DFT results

SevenNet-0 (machine-learned potential) run on tetragonal LiGaS₂ (lithium thiogallate) (I4̄2d), (1 1 0) surface, 6.0 Å slab finished: surface energy γ = 0.47 J m⁻²
rev-vdW-DF2 run on rocksalt indium nitride (0 0 1) surface, 13.9 Å slab (remark: doubtful: it includes the strain energy of another functional's geometry) finished: surface energy γ = 0.95 J m⁻²
PBEsol+D3 run on tetragonal Ga₂PAs (1 0 0) surface (P4̄m2), 17.7 Å slab (remark: doubtful: it includes the strain energy of another functional's geometry) finished: surface energy γ = 0.98 J m⁻²
EAM (force field) run on hexagonal close-packed aluminum (112̄0) surface, 9.9 Å slab finished: surface energy γ = 0.80 J m⁻² [expt.: Al (fcc, Fm-3m): mean surface energy = 1.14 J/m²]
MACE-MPA-0 (machine-learned potential) run on cubic Mn₂IrGe (1 1 0) surface (F4̄3m), 4.1 Å slab finished: surface energy γ = 1.28 J m⁻²
optB88-vdW run on orthorhombic ZrTiO₄ (zirconium titanate) (Pmn2₁), (1 0 0) surface, 7.8 Å slab (remark: doubtful: it includes the strain energy of another functional's geometry) finished: surface energy γ = 0.56 J m⁻²
PBE+D3(BJ) run on rhombohedral CsRbH₂ (112̄0) surface (R3̄m), 4.4 Å slab finished: surface energy γ = 0.28 J m⁻²
DFT (r2SCAN) run on orthorhombic RuNi₂Si₆ (0 0 1) surface (Immm), 17.5 Å slab (remark: doubtful: it includes the strain energy of another functional's geometry) finished: surface energy γ = 1.85 J m⁻²
PBE+D4 run on cubic aluminum arsenide (1 1 0) surface, 4.1 Å slab (remark: doubtful: it includes the strain energy of another functional's geometry) finished: surface energy γ = 0.79 J m⁻²
DFT (PBEsol) run on Hg5S4Se (I-4m2), (100) surface, 6.3 Å film finished: surface energy γ = 0.26 J m⁻²
PET-OMAD-S (machine-learned potential) run on α-zirconium monosilicide (0 1 0) surface, 5.7 Å slab finished: surface energy γ = 1.97 J m⁻²
PET-OMAD-S (machine-learned potential) run on Fe2P-type palladium silicide (101̄0) surface, 16.8 Å slab finished: surface energy γ = 1.69 J m⁻²
PET-OMat-S (machine-learned potential) run on PtCoGeSi (P4mm), (110) surface, 4.6 Å film finished: surface energy γ = 0.70 J m⁻²
PBE+D3(BJ) run on K2Ge2CS (P3m1), (11-20) surface, 5.2 Å film (remark: doubtful: it includes the strain energy of another functional's geometry) finished: surface energy γ = 0.10 J m⁻²
PET-OMat-S (machine-learned potential) run on Ruddlesden-Popper Sr₂FeO₄ (0 0 1) surface, 12.4 Å slab finished: surface energy γ = 0.52 J m⁻²
PBE+D3(BJ) run on rhombohedral In₄AlP₂As₃ (112̄0) surface (R3m), 6.4 Å slab (remark: doubtful: it includes the strain energy of another functional's geometry) finished: surface energy γ = 0.77 J m⁻²
DFT (PBE) run on cubic MoNiSi (1 1 0) surface (F4̄3m), 7.9 Å slab finished: surface energy γ = 1.71 J m⁻²
PET-MAD-S 1.6 (machine-learned potential) run on YPtSb (F-43m), (110) surface, 4.6 Å film finished: surface energy γ = 1.16 J m⁻²
DFT (PBEsol) run on monoclinic CoAl₆ (1 0 0) surface (C2/m), 4.3 Å slab (remark: doubtful: it includes the strain energy of another functional's geometry) finished: surface energy γ = 1.37 J m⁻²
WC run on CaSb2 (P21/m), (010) surface, 8.6 Å film (remark: doubtful) finished: surface energy γ = 0.63 J m⁻²
PET-OMat-S (machine-learned potential) run on NiAs-type manganese antimonide (101̄0) surface, 10.6 Å slab finished: surface energy γ = 0.78 J m⁻²
DFT (PBEsol) run on KLiZnS2 (I-4m2), (100) surface, 7.8 Å film finished: surface energy γ = 0.46 J m⁻²
DFT (PBEsol) run on tetragonal TaAs (tantalum arsenide) (I4₁md), (1 0 0) surface, 3.4 Å slab finished: surface energy γ = 1.92 J m⁻²
DFT (LDA) run on CoNi (R-3m), (11-20) surface, 4.9 Å film (remark: doubtful: it includes the strain energy of another functional's geometry) finished: surface energy γ = 3.30 J m⁻²
DFT (PBE) run on orthorhombic Sc₅InN₆ (0 1 0) surface (Cmmm), 20.5 Å slab finished: surface energy γ = 1.14 J m⁻²
PBE+D3(BJ) run on rhombohedral Hg₂Zn₃S₄Se (112̄0) surface (R3m), 7.9 Å slab (remark: doubtful: it includes the strain energy of another functional's geometry) finished: surface energy γ = 0.43 J m⁻²
DFT (PBEsol) run on tetragonal LiZnPS₄ (lithium zinc thiophosphate) (I4̄), (1 0 0) surface, 5.7 Å slab finished: surface energy γ = 0.30 J m⁻²
DFT (LDA) run on AlGa5As6 (Cm), (010) surface, 12.2 Å film (remark: doubtful: it includes the strain energy of another functional's geometry) finished: surface energy γ = 0.78 J m⁻²
revPBE run on monoclinic Cd₂ZnS₃ (1 0 0) surface (C2), 6.0 Å slab (remark: doubtful: it includes the strain energy of another functional's geometry) finished: surface energy γ = 0.39 J m⁻²
DFT (PBE) run on monoclinic FeCo₂Pt₃ (0 1 0) surface (C2/m), 5.7 Å slab finished: surface energy γ = 2.14 J m⁻²
PET-OMat-S (machine-learned potential) run on TiPtSi (Pnma), (001) surface, 11.1 Å film finished: surface energy γ = 2.08 J m⁻²
PET-OMAD-S (machine-learned potential) run on orthorhombic TiPdSi₂ (0 1 0) surface (Pmc2₁), 14.3 Å slab finished: surface energy γ = 1.47 J m⁻²